First-principles data

Compound; System; Functional; Remark; Number of delocalized host-band carriers per dopant atom
α-Ga2O3:W (R-3c) with 1.56% of Ga replaced by W (6.5 × 10^20 cm^-3); periodic array of neutral dopants, at the undoped r2SCAN lattice, no spin-orbit coupling; TASK on r²SCAN geometries; "not checked against measurements; one dopant per cell can't show mixed charge states"; 0.00
GaN (P63mc) with Cl on 6.25% of the N sites (2.7×10²¹ cm⁻³); periodic array of neutral dopants, at the undoped r2SCAN lattice, no spin-orbit coupling; TASK on r²SCAN geometries; "not checked against measurements; the structure may be peculiar to so small a cell; one dopant per cell can't show mixed charge states"; 0.00
2H-MoTe2 (space group P63/mmc) with C replacing 2.08% of the Te atoms (5.4×10²⁰ cm⁻³); bulk layered crystal, periodic array of neutral dopants, at the undoped r2SCAN+rVV10 lattice, no spin-orbit coupling; r²SCAN on r²SCAN+rVV10 geometries; "not checked against measurements; one dopant per cell can't show mixed charge states"; 0.00
B-doped InP (F-43m, 6.25% of In sites substituted, 1.2×10²¹ cm⁻³); periodic array of neutral dopants, at the undoped r2SCAN+rVV10 lattice, no spin-orbit coupling; TASK on r²SCAN geometries; not checked against measurements; 0.00